Task: estimate the r²SCAN+rVV10 result for a gain peak (mostly the C-O stretch of CO bonded to Ru; the lower in wavenumber of 2 such) in the infrared difference spectrum (after less before, reacting groups only, field normal to the surface, 20 cm-1 line width) of the step O-Ru(C5H5)(CO)2* + H2O → O-Ru(OH)(CO)2* + CpH (earlier: RuCpEt(CO)2 binds at O-H and loses Et as C2H6) on α-cristobalite SiO2(101) surface with 4.9 single silanol groups per nm² (1.6 nm² cell) (remark: not checked against measurements; the product may have lower forms).
Answer: increase in I_IR per cell, reported as one line of the same peak amplitude 110 km/mol

Task: estimate the ωB97X-D3(BJ) result for the transition state for conversion of Ta(CH3)3Cl2 and PH3 into Ta(CH3)3(PH2)Cl and HCl by homogeneous vapor-phase protonolysis (singlet path).
Answer: r_H–Cl (forming bond) 1.44 Å and Mayer bond order between the bond-forming H and Cl atoms 0.61

Task: estimate the DFT-r2SCAN result for an O atom (bonded to 3 Ga at 1.86 to 1.99 Å) in gallium zinc oxide (amorphous, 5 Ga per 1 Zn) (defect-free, quenched sample 6) (remark: such values missed their lab check; a learned potential made the glass).
Answer: nuclear quadrupole coupling constant C_Q of ¹⁷O 6.17 MHz and asymmetry η_Q of the quadrupole coupling tensor 0.79

Task: estimate the DFT-PBEsol result for rocksalt Al0.67Sc0.33N co-doped with 8.33% Si on the cation sublattice and 8.33% C on the anion sublattice (stress-free, one quasi-random Al28Sc16Si4C4N44 cell) (remark: not checked against measurements).
Answer: lattice parameter a 4.225 Å

Q: What does rev-vdW-DF2 give for the decomposition of surface-bound CH2CHCH2 to surface-bound CH2CCH2 and hydrogen adatom on Pt(111) (remark: this method missed its lab check)?
A: The activation energy (E_a) relative to the adsorbed reactant state is 0.77 eV.

Task: estimate the result of a mean-field microkinetic model on rev-vdW-DF2 (worse than guessing on published processes) for MoSi2 deposited by thermal ALD (MoCl5 pulse, then SiH4 pulse, then H2 pulse) on Mo/Si-terminated tetragonal MoSi2(110) (doses: 10 Pa for 2 s then 100 Pa for 10 s then 100 Pa for 10 s, with 5 s purges) (remark: this model missed its lab check; some by-products' volatility is assumed; by-products leave only because the model's crowding weakens their binding; self-limited growth; the amount may depend on the film's assumed reach).
Answer: net Mo atom uptake per ALD cycle at 300 °C 1.0 atoms/nm², net Si atom uptake per ALD cycle at 300 °C 2.0 atoms/nm², net Mo atom uptake per ALD cycle at 400 °C 3.6 atoms/nm² and net Si atom uptake per ALD cycle at 400 °C 7.3 atoms/nm²

Q: What does DFT-r2SCAN give for a Si dangling bond (backed by three O) with added O near the interface of SiO2 on Si0.5Ge0.5(001) strained to Si (3.2 Å into the amorphous SiO2 from interface 2) (remark: one site in one model; the site was built around H, so may be tight; a lower structure may be missing; the passivant also bonds to other atoms; not checked against measurements)?
A: The defect passivation energy with a reservoir of O2 molecules and a mid-gap Fermi level in Si0.5Ge0.5 (negative for an exothermic reaction) is -4.89 eV and the passivation reaction energy (negative if exothermic) from H2O, releasing H2 (Fermi level at mid-gap of Si0.5Ge0.5) is -2.41 eV.

Q: What does HSE06 on r²SCAN geometries give for a metal with a share of the trapped electrons at an O vacancy (charge 0) in amorphous In-Ga-Zn oxide (In:Ga:Zn = 2:1:3) (remark: such values missed their lab check, which had only other elements; a learned potential made the glass; some sites may ionize in a larger cell; some sites include a lasting rearrangement of the glass)?
A: The ¹¹⁵In C_Q magnitude (mean of the 5 sites with 5 O neighbors) is 235 MHz.

Q: What does B3LYP-D4/C-PCM give for the second reaction intermediate (IM2) in the aqueous-phase In–P scission of the InP model cluster In(OH)2(H2O)-PH2 by HF (1 further explicit water, etchant at 1 mol/L, a path on which the metal first binds the new group; at this point: with the bond whole and a new group other than water on the metal)?
A: The In(central)–P(leaving) bond length is 2.771 Å, the In–F distance to the incoming group is 2.097 Å and the new bond–leaving group bond angle is 93 °.

Q: What does ωB97M-V//r²SCAN+rVV10 give for the ligand transfer F* + TiCl4 → Cl* + TiFCl3, which hands Cl to a top Zr atom (originally bonded to 6 F) on β-ZrF4(-111) (1.80 nm² cell) (remark: r2SCAN+rVV10 missed its lab check on barriers; a higher saddle may lie on the way)?
A: The E_a from the adsorbed state is 0.27 eV, the E_TS − E_separated reactants is -0.27 eV, the reverse barrier height referenced to the adsorbed products is 0.40 eV and the overall activation energy with desorption included, taken as the largest climb from any state to a later one is 0.73 eV.

Q: What does LDA on rescaled PBEsol geometries give for a kink in the A-type step on the (111) surface of Co [No. 225] (unreconstructed, from the vicinal (9 7 13) surface with kinks 6.1 Å apart and terraces 8.2 Å wide) (remark: the same calculation in r2SCAN+rVV10 missed its lab check)?
A: The formation energy per kink is 184 meV, the average thermal kink spacing estimated at 25 °C for non-interacting kinks is 160 nm, the average thermal kink spacing estimated at 200 °C for non-interacting kinks is 11 nm and the average thermal kink spacing estimated at 400 °C for non-interacting kinks is 3.2 nm.

Task: estimate the DFT-HSE06 result for Ru_i in 4H-SiC [No. 186] (net spin 1 μB at charge +1 and 0 μB at charge 0, in a metastable form at charge +1) (remark: one charge is never the lowest (negative U); such values missed their lab check).
Answer: spectral width of the emission at T = 0 K (e⁻ capture, initial q = +1) 0.42 eV and emission bandwidth at 0 K for hole capture by a center of charge 0 0.37 eV

Task: estimate the r²SCAN+rVV10 result for sphalerite-structure AlN:(Sr,Si) with 16.7 at.% Sr and 16.7 at.% Si relative to all cations (stress-free, one quasi-random Al32Sr8Si8N48 cell).
Answer: CN_eff(Al) 3.8, average bond length l_av of Al 1.903 Å, CN_eff(Si) 3.8, average bond length l_av of Si 1.784 Å, CN_eff(Sr) 4.0 and average bond length l_av of Sr 2.366 Å

Q: What does r²SCAN on HSE06 geometries give for a Ta_Hf-C_O pair in monoclinic HfO2 (charge 0, spin 1/2, on the O site with 4 Hf at a mean 2.20 Å, about C1 symmetry, nucleus: O with 3 Hf at 2.04 to 2.15 Å, 2.9 Å from the atom with the most spin) (remark: this charge is never the stable one; in a test radical the isotropic part was over 25% off the all-electron value)?
A: The isotropic ¹⁷O hyperfine constant A_iso is -10.0 MHz and the anisotropic ¹⁷O hyperfine coupling constant b (A∥ = a + 2b) is -4.49 MHz.

Task: estimate the DFT-r2SCAN result for a Ga atom (bonded to 5 O; 3.93 Å from the defect) at an O vacancy holding one H (charge +1; as H on metal; the missing O was bonded to 1 In and 2 Ga; nearest metals Ga at 1.7 Å, In at 2.2 Å, Ga at 2.8 Å, Ga at 3.0 Å and Ga at 3.3 Å) in amorphous In-Ga oxide (In:Ga = 1:5) (remark: not checked against measurements; a learned potential made the glass; includes a lasting rearrangement of the glass; without the cell's charged background, about 0.2 eV higher per unit of positive charge; with the core hole its sign may differ).
Answer: Ga 1s binding energy shift in the initial-state approximation, relative to the Ga mean in the pristine film -0.24 eV and initial-state ΔBE(Ga 1s) vs. the same atom without the defect 0.08 eV

Q: What does rev-vdW-DF2 give for an ordered monolayer of the thiol C6H6S (R-SH → RS* + H*, R = phenyl, H* on a surface anion) on bare wurtzite ZnO(10-10) (3.98 molecules per nm², 2 per cell) (remark: this kind of calculation missed its lab check)?
A: The monolayer height, measured from the uncoated surface's highest atom to the molecules' highest atom with H omitted is 5.5 Å.

Q: What does RPBE on rescaled r²SCAN geometries give for O_i in Re [No. 194] (most stable site, O next to 4 Re, O taken from H2O with release of H2) (remark: the same calculation in r2SCAN missed its lab check on heats of solution)?
A: The dissolution energy neglecting zero-point vibrations is 2.94 eV and the solution energy including r2SCAN zero-point energy is 2.78 eV.

Task: estimate the r²SCAN+rVV10 result for a shorted capacitor of polar (Pca21) ZrO2 (111) between Ru(0001) electrodes (6 cation planes thick, hcp Ru strained to fit the film, abrupt single-domain model, polarization counted from cubic fluorite, with 1/2 O removed for each outermost cation at its top interface, polarized away from the top interface) (remark: the same calculation in HSE06 missed its lab check).
Answer: Φ_n (P pointing away from the interface) 1.43 eV, conduction-band offset from the electrode Fermi level (P toward the interface) 1.83 eV, Schottky barrier for holes Φ_Bp (P away from the contact) 2.92 eV and hole Schottky barrier height with polarization pointing toward the interface 2.52 eV

Q: What does LAK on r²SCAN geometries give for an O atom (bonded to 4 In; 2.40 Å from the defect) at an O vacancy holding two H (charge 0; as two H on metals; the missing O was bonded to 3 In and 1 Ga; nearest metals In at 2.1 Å, Ga at 2.2 Å, In at 2.3 Å, In at 2.4 Å and In at 3.3 Å) in indium gallium oxide (amorphous, 3 In per 1 Ga) (remark: such values missed their lab check; a learned potential made the glass)?
A: The nuclear quadrupole coupling constant C_Q of ¹⁷O is 3.52 MHz.

Task: estimate the DFT-r2SCAN result for an O atom (bonded to 2 Ga; 3.48 Å from the defect) at interstitial H (charge -1; as a hydroxyl; nearest metals Ga at 2.5 Å, Ga at 2.5 Å, Ga at 2.6 Å, Ga at 3.0 Å and Ga at 3.1 Å) in gallium zinc oxide (amorphous, 2 Ga per 1 Zn) (remark: not checked against measurements; a learned potential made the glass; metals trap two of the electrons; includes a lasting rearrangement of the glass; without the cell's charged background, about 0.2 eV higher per unit of positive charge; with the core hole its sign may differ).
Answer: O 1s binding energy shift in the initial-state approximation, relative to the O mean in the pristine film -0.50 eV and initial-state ΔBE(O 1s) vs. the same atom without the defect -0.02 eV

Q: What does rev-vdW-DF2 give for the reaction AlCpCl2* → AlCl2* + (Cp)* on Al/Cu-terminated θ-CuAl2(101) (remark: this method missed its lab check)?
A: The activation energy (E_a) relative to the adsorbed reactant state is 0.57 eV and the E_TS relative to the gas-phase reactant is -1.10 eV.

Task: estimate the DFT-HSE06 result for a N_i-Ge_Ga pair in wurtzite GaN [No. 186] (charge +1, spin 1/2, about C1 symmetry, nucleus: Ga with 4 N at 1.93 to 1.95 Å, 4.54 Å from the atom with the most spin) (remark: the isotropic part lacks core polarization).
Answer: principal value of A(⁶⁹Ga) closest to zero 12.1 MHz, ⁶⁹Ga A-tensor eigenvalue of intermediate magnitude 12.3 MHz and principal value of A(⁶⁹Ga) with the greatest magnitude 19.0 MHz

Q: What does DFT-r2SCAN give for an O atom (bonded to 2 In and 2 Zn; 2.88 Å from the defect) at interstitial H (charge -1; as H on metal; nearest metals Zn at 1.7 Å, Zn at 1.8 Å, In at 2.9 Å, Zn at 3.0 Å and Zn at 3.2 Å) in indium zinc oxide (amorphous, 1 In per 2 Zn) (remark: not checked against measurements; a learned potential made the glass; usually not the lowest form at this charge; without the cell's charged background, about 0.2 eV higher per unit of positive charge; with the core hole its sign may differ)?
A: The O 1s binding energy shift in the initial-state approximation, relative to the O mean in the pristine film is 0.51 eV and the initial-state ΔBE(O 1s) vs. the same atom without the defect is -0.04 eV.

Task: estimate the rev-vdW-DF2 result for the band of the rock of NH2 bonded to Si (mixed with the Si-N stretch of NH2 bonded to Si; the higher in wavenumber of 2 such; 4 modes per cell) at the reacting site after the step N-MoF5* + NH3 → N-MoF4(NH2)* + HF (earlier: MoF6 binds at N-H and loses F as HF; one surface proton had also moved) on β-Si3N4(0001) with NH2 and NH coverages of 6.0 and 6.0 nm⁻² (1.5 nm² cell) (remark: not checked against measurements; the product may have lower forms; less sure, as it couples to atoms that were held).
Answer: I_IR per cell (E ⊥ surface) 33 km/mol

Task: estimate the ωB97X-D3(BJ) result for gaseous MnCp(CO)(SMe2) (name: carbonyl(cyclopentadienyl)(dimethyl sulfide)manganese).
Answer: Hirshfeld charge q(Mn) 0.03 e, Hirshfeld partial charge on the cyclopentadienyl (Cp) ligand -0.09 e, carbonyl ligand Hirshfeld charge q(CO) -0.19 e, Hirshfeld fragment charge of the dimethyl sulphide ligand 0.25 e, Hirshfeld spin population on the Mn atom 2.02 and Hirshfeld spin on Cp 0.07

Task: estimate the r²SCAN+rVV10 result for Ca-doped wurtzite ZnO with Ca on 25% of cation sites ((0001) film at +1% biaxial strain, one quasi-random Zn36Ca12O48 cell, uniform polarization reversal through the layered hexagonal structure) (remark: this method missed its lab check; real films switch at far lower fields).
Answer: ideal coercive field from the steepest point of the switching energy profile, forward 16.6 MV/cm and intrinsic coercive field from max. dE/dP along the path, backward switching 16.0 MV/cm

Task: estimate the HSE06 on r²SCAN geometries result for α-Ga2O3 (R-3c) with Ti at 3.12% of the Ga positions and a dopant density of 1.3 × 10²¹ /cm³ (periodic array of neutral dopants, at the undoped r2SCAN lattice, site symmetry 1, no spin-orbit coupling) (remark: not checked against measurements; another form is close in energy, and other methods may prefer it).
Answer: calculated mean energy of the majority-spin Ti d level in the gap above the valence band edge 3.36 eV, calculated bottom of the majority-spin Ti d level in the gap, above the valence band edge 3.36 eV, calculated top of the majority-spin-channel Ti d defect band in the gap, referenced to the VBM 3.37 eV, electron filling of the spin-majority Ti d-derived gap level 100 % and fraction on Ti of the majority-spin Ti d level in the gap 86 %

Task: estimate the r²SCAN+rVV10 result for the reaction Si-H + H2 → Si-H + H2 of one molecule with one Si-H bond in silicon-rich a-SiN:H ([H] = 13 at.%, cell composition Si52N56H16) (at one 1.49 Å bond picked for a low transition state, with the attacked Si bonded to 1 H, 2 N and 1 Si, and the leaving H to 1 Si, in the product) (remark: the glass is a bond-switching model).
Answer: QTAIM charge of the attacked Si center 2.27 e and partial charge (Bader) on the attacking H of the molecule -0.65 e

Task: estimate the PBEsol on rescaled r²SCAN geometries result for an additional F atom in a-Ta4N (in one cell, at the highest saddle of the easiest endless path, with nearby atoms Ta 1.99, Ta 2.02, Ta 2.07 Å away, without zero-point energy) (remark: not checked against measurements; a most stable site has a host atom moved to another place, and a lower one may have been missed; for H in metallic glasses such barriers are mostly above the measured ones; a learned potential made the glass).
Answer: diffusion activation energy E_D 2.12 eV

Q: What does DFT-r2SCAN give for La_Zr in ZrHfO4 [No. 65]?
A: The net atomic charge of La from Bader analysis, defect charge state +1 is 2.17 e.

Q: What does r²SCAN+rVV10 with HSE06 band edges give for Sb_Se in rhombohedral Bi2Se3 [No. 166] (on the 6c site with 3 Bi neighbours at a mean 2.85 Å) (remark: a further charge may be stable; a charge may not be stable; this method missed its lab check)?
A: The highest thermodynamically stable charge state is 5 e and the lowest stable charge state is -1 e.

Q: What does rev-vdW-DF2 give for atomic carbon adsorbed on the silicon-terminated (021) surface of ZrSi2 (axes c < a < b, 1.6 C atoms/nm², most stable site) (remark: this method missed its lab check on pure metals)?
A: The ΔE_ads(C) vs. CH4(g) − 2 H2(g) (< 0 exothermic) is 1.43 eV.